Calculated properties

Crystal & Space group & Case & Theory & Remark & Result \\
\hline
Mg$_4$SiGeO$_8$ & P3m1, No. 156 & - & LDA & - & cell volume per atom 10.4 Å³/atom \\
Ag$_2$Pt$_7$La$_3$ & C2/m, No. 12 & substitutional Cd impurity at the Ag site (Cd$_{Ag}$), 1 in 6 & r2SCAN & doubtful: the average over energy may be far from the value at the Fermi level itself, and can even change the other way & density of electronic states g(E) within roughly 0.4 eV on either side of the Fermi level 0.520 states/eV per atom \\
ZnPt$_3$La$_4$ & Pmm2, No. 25 & substitutional Cd impurity at the Zn site (Cd$_{Zn}$), 1 in 4 & HISS & - & density of electronic states g(E) within roughly 0.4 eV on either side of the Fermi level 0.620 states/eV per atom \\
Au2Al & Pnma & (100) surface, 6.8 Å film & r2SCAN & - & work function φ 4.60 eV \\
BaP$_2$Pd$_2$Sr(11$\bar{2}$0) surface & P$\bar{3}$m1, no. 164 & 8.3 Å film & r2SCAN+SOC & - & work function φ 3.30 eV \\
Al$_2$Pt$_7$Ca$_3$ & C2/m, No. 12 & neutral Ca vacancy (V$_{Ca}$) (20-fold site), 36-atom cell, from the pure elements & r2SCAN & - & E$_f$ 2.51 eV \\
MoTa$_4$ & R$\bar{3}$m, No. 166 & (0001) face, 4.7 Å film & PBEsol & - & density of electronic states g(E) within roughly 0.2 eV on either side of the Fermi level 1.071 states/eV per atom \\
CuAg$_3$ & P4/mmm, No. 123 & (110) face, 6.0 Å film & WC & doubtful & density of electronic states g(E) within roughly 0.2 eV on either side of the Fermi level 0.383 states/eV per atom \\
AlW$_4$Se$_8$ & F$\bar{4}$3m, No. 216 & - & PET-MAD-S 1.6 (machine-learned potential) & - & E$_{form}$ -0.58 eV per atom \\
Ag2Ti2HfS6 & P-31m & - & SCAN & - & density of electronic states g(E) within roughly 0.4 eV on either side of the Fermi level 0.566 states/eV per atom \\
CuHgSI & Pna21 & (010) surface, 8.3 Å film & PET-MAD-S 1.6 (machine-learned potential) & doubtful: the cell's symmetry or starting geometry may have kept it from a lower structure & surface energy σ 0.27 J/m^2 \\
Pt2Ni & I4/mmm & - & HSE06 & - & computed band gap 0.00 eV \\
Al$_3$GaInSb$_5$ & Cm, No. 8 & (010) face, 8.8 Å film & HSE06 & - & average nearest-neighbor distance 2.672 Å; film thickness t from the outermost nuclear positions 7.310 Å; minimum nearest-neighbour distance 2.638 Å \\
Zn$_4$Cd$_2$STe$_2$Se$_3$ & Cm, No. 8 & - & HSE06 & - & ρ 5.310 g/cm³; average nearest-neighbor distance 2.498 Å; lattice parameter a 21.85 Å; unit-cell edge length b 4.212 Å; cell length c 7.283 Å; angle between the a and c axes of the conventional cell 109.4 ° \\
TiLu$_2$O$_5$ & C2/c, No. 15 & neutral Lu vacancy (V$_{Lu}$), 32-atom cell & HSE06 & - & computed max. energy gap near E$_F$ 2.000 eV; computed energy gap between occupied and unoccupied states 1.435 eV; total spin magnetic moment of the cell 3 μ_B; max. atomic spin moment m$_s$ 0.789 μ_B \\
AlZnY$_2$ & Fm$\bar{3}$m, No. 225 & substitutional Ag impurity at the Zn site (Ag$_{Zn}$), 1 in 8 & r2SCAN & - & density of electronic states g(E) within roughly 0.4 eV on either side of the Fermi level 0.581 states/eV per atom \\
InHf$_4$MgC$_2$ & P$\bar{6}$m2, No. 187 & substitutional Hg impurity at the In site (Hg$_{In}$), 1 in 4 & optB88-vdW & - & density of electronic states g(E) within roughly 0.4 eV on either side of the Fermi level 0.499 states/eV per atom \\
Cd$_2$Rb$_2$SSe$_2$ & C2/m, No. 12 & - & HSE06 & - & lattice parameter a 14.50 Å; unit-cell edge length b 4.391 Å; cell length c 8.389 Å; ρ 4.338 g/cm³; average nearest-neighbor distance 2.765 Å; angle between the a and c axes of the conventional cell 122.9 ° \\
Au$_3$BaGe & C2/m, No. 12 & substitutional Zn impurity at the Au site (Zn$_{Au}$) (4-fold site), 1 in 18 & PBEsol & - & density of electronic states g(E) within roughly 0.4 eV on either side of the Fermi level 0.381 states/eV per atom \\
Ga$_3$In$_4$P$_3$As$_4$ & Cm, No. 8 & neutral P-on-Ga antisite (P$_{Ga}$) (site 1 of 3), 42-atom cell, from the pure elements & vdW-DF-C09 & doubtful: it includes the strain energy of another functional's geometry & E$_f$ 2.16 eV \\
In2Ga2PAs3 & Pm & neutral In vacancy (next to 3 As and 1 P), 32-atom cell, from the pure elements & r2SCAN+rVV10 & doubtful: it includes the strain energy of another functional's geometry & E$_f$ 3.84 eV \\
Ir$_2$Ti$_2$Y & I4/mmm, No. 139 & - & LDA & - & density of electronic states g(E) within roughly 0.2 eV on either side of the Fermi level 0.972 states/eV per atom \\
Mn$_2$CdBr$_6$ & C2/m, No. 12 & two-dimensional (2D) nanosheet, 1 layer & PBEsol+DMFT & - & maximum dynamically screened moment of a d shell in the paramagnetic state 4.873 μ_B; maximum instantaneous local moment of a d shell 4.885 μ_B \\
SnTi$_2$ZrSe$_8$ & C2/m, No. 12 & neutral Sn-on-Ti antisite (Sn$_{Ti}$), 36-atom cell & r2SCAN+D3(BJ) & - & density of electronic states g(E) within roughly 0.4 eV on either side of the Fermi level 0.209 states/eV per atom \\
AlZr$_4$ & I4/m, No. 87 & (110) face, 5.0 Å film & HSE06 & - & computed band gap 0.00 eV \\
LiBeAs & P63mc & (11-20) surface, 3.8 Å film & HSE06 & - & ionization potential (IP) 4.22 eV \\
Hf2Ni2AlAs & I-42d & - & HSE06 & - & computed band gap 0.71 eV \\
PdY$_2$As$_2$ & P6$_3$mc, No. 186 & (10$\bar{1}$0) face, 14.7 Å film & v2-sregTM & - & density of electronic states g(E) within roughly 0.2 eV on either side of the Fermi level 0.253 states/eV per atom \\
SrNiH6 & R-3m & neutral H vacancy, 32-atom cell, from the pure elements & PET-OMat-S (machine-learned potential) & - & E$_f$ 0.62 eV \\
Cd$_6$Pb$_2$S$_3$Se$_5$ & Cm, No. 8 & substitutional N impurity at the S site (N$_{S}$) (site 2 of 3), 1 in 6 & HSE06 & - & computed max. energy gap near E$_F$ 0.608 eV; computed energy gap between occupied and unoccupied states 0.000 eV \\
Y$_5$Te & P4/mmm, No. 123 & substitutional P impurity at the Te site (P$_{Te}$), 1 in 4 & LDA & doubtful: it includes the strain energy of another functional's geometry & substitution energy 0.14 eV \\
AgCeGe & P6$_3$mc, No. 186 & (11$\bar{2}$0) face, 9.0 Å film & PBEsol & - & average nearest-neighbor distance 2.729 Å; film thickness t from the outermost nuclear positions 6.926 Å; minimum nearest-neighbour distance 2.594 Å \\